First-principles data

We ran rVV10 on intermetallic MnCo<sub>2</sub>Mg<sub>3</sub> (space group P4/mmm) and found that its net magnetization is 0.98 Bohr magnetons per atom.